With DFT (r2SCAN), we obtain for the (210) surface of TiPdSi (Pnma) (ending in Si over Ti) a surface energy of 1.85 J/m².